DFT results

formula, method, result
"O-doped Ru (10-11) GB (substitutional, tight site)", "r2SCAN (VASP, on a learned potential's structure, cutoff ev: 450, mesh ang: 32, semicore: True)", segregation energy per defect -1.44 eV; E_GB -1.15 J/m²
Σ13(510) Mo grain boundary with C at interstitial site 1 and C substituted at the tight site, "HSE06 (our DFT code, on a learned potential's structure, mesh ang: 24)", segregation energy per defect -1.72 eV; E_GB 0.0100 J/m²
oxygen on a monolayer of Au on Ag on Au(111) at +2% strain, the mean of r2SCAN and BEEF-vdW, energy of adsorption of oxygen at 1/4 ML surface coverage -0.18 eV; frequency of the oxygen vibration normal to the surface at 1/4 ML coverage 324 cm^-1; energy to exchange the top two layers with adsorbed oxygen -0.001 eV per atom
O/Rh(111) after exposure to 30 L of O2 at 400 K, r2SCAN (VASP), adsorption energy of the last-adsorbed oxygen atoms -1.55 eV; mean E_ad of atomic oxygen -1.95 eV
oxygen adsorbed on a single atomic layer of rhenium on tungsten (110) subjected to -3% strain, "BEEF-vdW (VASP, free layers: 2, layers: 4)", energy of adsorption of oxygen at 1/4 ML surface coverage -3.16 eV; O adsorption energy (θ = 1/4 → 1/2 ML) -2.93 eV
"O–Si(IV)–O hopping pathway for lithium at the interface between Si(001) and SiO2 (structure B, total charge +1, around site 22, Si–O–Si bridges of 150° and 152°)", "r2SCAN (CP2K, on a learned potential's structure)", ΔE of the hop -0.540 eV
"substitutional boron impurity at the amorphous-Ti0.50Si0.50-on-Si contact (sample 14, atomic plane 1, Si site 3, first shell of 4 Ti and 2 Si)", "r2SCAN (VASP, relaxed, k points: 4)", impurity segregation energy from the bulk 0.3 eV; shift in the Schottky barrier for electrons 0.240 eV; ΔV on dopant incorporation -20.7 Å^3
"As for Ge in the film (site 3, with 5 Ti and 2 Ge as neighbours) at a contact of amorphous Ti0.50Ge0.50 on Ge, sample 1", HSE06 + SOC, impurity segregation energy from the bulk -1.20 eV; shift in the Schottky barrier for electrons -0.041 eV
indium interstitial at site 1 (2 Ti and 8 Si neighbours) in an amorphous Ti0.50Si0.50 contact layer on silicon (sample 1), DFT (r2SCAN), ΔV on dopant incorporation 19.1 Å^3; residual energy after dopant removal 0.00066 eV; absolute residual volume change after dopant removal 0.10 Å^3
"Al in a void of the film (site 1, with 2 Ti and 6 Si as neighbours) at a contact of amorphous Ti0.50Si0.50 on Si, wide sample 3", HSE06 + SOC, impurity segregation energy from the bulk -0.67 eV; shift in the Schottky barrier for electrons 0.002 eV
"P for Si in plane 4 (site 1, with 2 Ge and 2 Si as neighbours) at a contact of amorphous Ti0.50(Si,Ge)0.50 on Si0.5Ge0.5, wide sample 4", "r2SCAN (our DFT code, on VASP's structure)", impurity segregation energy from the bulk -0.52 eV; shift in the Schottky barrier for electrons -0.216 eV
H3Si-GeH3 bond activation by insertion of SiCl2, "CCSD(T) (PySCF, basis: cc-pV(T+d)Z, threshold: 3e-05)", E(TS) − E(separated reactants) for insertion 83.72 kJ/mol
O/Ru(0001) after exposure to 1 L of O2 at 200 K, kinetic Monte Carlo on the mean of r2SCAN and BEEF-vdW, oxygen coverage 0.28 ML
"antimony dopant occupying silicon site 22 (surrounded by 7 Ti, 1 Ge and 1 Si) in the film of an a-Ti0.50(Si,Ge)0.50-on-Si0.5Ge0.5 contact (wide sample 4)", a tunnelling model on HSE06 + SOC, log₁₀[ρ_c/(Ω cm²)] -8.81
"O hopping along O-Si⁴⁺-O in amorphous SiO2, model D (around 40: Si-O-Si 123° and 128°)", "HSE06 (VASP, on a learned potential's structure)", E_form vs. the atom in crystalline Si 3.74 eV
"oxygen on a monolayer of Pt on Ru(0001), after 1000 L of O2 at 250 K", the mean of r2SCAN and BEEF-vdW, adsorption energy of the last-adsorbed oxygen atoms -0.37 eV; mean E_ad of atomic oxygen -0.31 eV
Σ = 11 (113) boundary in copper with oxygen on the large-volume substitutional site and the small-volume site vacant in a supercell 3 times the base cell, DFT (r2SCAN), excess free volume 0.708 angstrom; specific GB resistivity γ 0.558 fΩ m²
"one boron atom migrating via the Si⁰–Si⁺¹–O pathway (entry 29, with a 2.37 Å Si–Si bond and a 141° Si–O–Si angle) at the model A interface between (001) silicon and SiO2 at a strain of -1.2%", "HSE06 (VASP, on relaxed structures, arrangements: 3)", E_form vs. the atom in crystalline Si 2.70 eV
a Σ3(112) grain boundary in Mo with S in hole 1, PET-MAD (a learned potential), segregation energy per defect -1.23 eV; E_GB -1.03 J/m²; excess free volume 1.06 angstrom
"P migration along the Si³⁺-O-Si³⁺ bridge at the Si(110)/SiO2 interface (model C, site 19, Si-O-Si bond angle 138°)", "r2SCAN (VASP, on a learned potential's structure, mesh: 2)", ΔE of the hop -0.03 eV
"As-for-Si substitution at plane 4, site 1 (4-fold coordinated by Si) in a-Ti0.50Si0.50-on-Si contact sample 3", "r2SCAN (our DFT code, on VASP's structure, k points: 4)", impurity segregation energy from the bulk -0.13 eV; shift in the Schottky barrier for electrons -0.247 eV
molecule with the structural formula H2(H3C)Si-OH, r2SCAN-D4 (Psi4), E(products) − E(reactants) for reaction with one F atom -1.264 eV
O2 on clean Ir(111), "r2SCAN (our DFT code, free layers: 2, k points: 12, layers: 6)", "O2 dissociation barrier 0.00 eV; E_ads(O2, dissociative) -3.57 eV; work function before O2 adsorption 5.56 eV"
"B for Si in the film (site 1, with 1 Y and 3 Si as neighbours) at a contact of amorphous Y0.33Si0.67 on Si, sample 4", DFT (r2SCAN), ΔV on dopant incorporation -14.4 Å^3; residual energy after dopant removal 0.0024 eV; absolute residual volume change after dopant removal 0.94 Å^3
"As in a void of the film (site 1, with 1 Ti, 4 Ge and 4 Si as neighbours) at a contact of amorphous Ti0.50(Si,Ge)0.50 on Si0.5Ge0.5, sample 3", DFT (r2SCAN), ΔV on dopant incorporation 14.8 Å^3; residual energy after dopant removal -0.00025 eV; absolute residual volume change after dopant removal 0.50 Å^3
O adlayer formed by exposing a monolayer of Pd on Au(111) to 100 langmuir of O2 at 300 K, kinetic Monte Carlo on the mean of r2SCAN and BEEF-vdW, oxygen coverage 0.23 ML
O on Ni–Co–Ni(111) under -4.5% strain, the mean of r2SCAN and BEEF-vdW, energy of adsorption of oxygen at 1/4 ML surface coverage -1.91 eV; O adsorption energy (θ = 1/4 → 1/2 ML) -0.68 eV; energy to exchange the top two layers with adsorbed oxygen -0.10 eV per atom
Ru(21-30) GB with C_i at site 2, "LDA (CP2K, on a learned potential's structure)", specific GB resistivity γ 0.702 fΩ m²
Mo Σ27(552) GB (structure 2) with both interstitial N (site 2) and substitutional N (expanded site), DFT (r2SCAN), excess free volume 0.824 angstrom; specific GB resistivity γ 1.033 fΩ m²
O/Mo(110) after exposure to 1.35 L of O2 at 350 K, kinetic Monte Carlo on BEEF-vdW (VASP), oxygen coverage 0.30 ML
"iodine atom moving along Si(III)-Si(III)-O in SiO2 glass with a single oxygen vacancy (entry no. 3, Si-Si bond length of 2.32 Å and Si-O-Si bond angle of 119 degrees)", hybrid DFT (HSE06), E_form vs. the atom in crystalline Si -1.66 eV; migration energy 2.99 eV
oxygen chemisorbed on a one-atom-thick platinum overlayer on the (111) face of silver, the mean of r2SCAN and BEEF-vdW, energy of adsorption of oxygen at 1/4 ML surface coverage -1.55 eV; energy to exchange the top two layers with adsorbed oxygen 0.30 eV per atom